Simulation summary

formula	symmetry	case	functional	density of states within about 0.4 eV of the Fermi level [states/eV per atom]	spin polarisation near the Fermi level [%]	net spin moment of the cell [μB]	largest spin moment on one atom [μB]
La3Ga3Al	P-1, no. 2	substitutional Gd impurity at the La site (Gd_La) (next to 4 Al and 7 Ga), 1 in 12	HSE06	0.489	23.33	11.49	7.352